Si(110) with an overlayer of SiO₂, Si atom (bonded to 1 O at 1.72 Å, 1 H at 1.73 Å and 3 Si at 2.32 to 2.36 Å; bonded to the added H; 1.2 Å into the Si from the interface) at interstitial H (charge -1; 2.6 Å into the Si from the interface) in a stack | PBEsol ΔSCF on HSE06 geometries (remark: atoms' shifts narrowly missed their lab check; one small model of the interface; the frozen core made Si's shifts 12% too large in test molecules) | ΔEB(Si 2p) referenced to the mean EB inside the Si without the defect -0.21 eV | Si 2p binding energy shift due to initial-state effects, relative to the line averaged over the silicon interior before the defect is introduced -0.49 eV | screening contribution to the Si 2p binding-energy shift with respect to the average inside the silicon without the defect 0.28 eV
monoclinic HfO2(001) on amorphous SiO2, Si atom (bonded to 4 O at 1.58 to 1.80 Å; 3.1 Å from the defect's centre; 3.8 Å into the amorphous SiO2 from the interface) at an O vacancy (charge +2; 2.0 Å into the amorphous SiO2 from the interface) in a stack | PBEsol ΔSCF on HSE06 geometries (remark: atoms' shifts narrowly missed their lab check; one small model of the interface; atoms move off their sites; the frozen core made Si's shifts 12% too large in test molecules) | Si 2p CLS vs. mean BE inside defect-free a-SiO₂ 1.41 eV | initial-state Si 2p CLS vs. the mean line of the defect-free a-SiO₂ interior 1.60 eV | ΔBE(Si 2p), final-state component, w.r.t. avg. BE inside defect-free a-SiO₂ -0.19 eV